Calculated properties

crystal, space group, case, theory, density of states within about 0.4 eV of the Fermi level [states/eV per atom]
MnGa₆, Cmcm, at the lattice parameters of MnAl₆, PBEsol, 0.308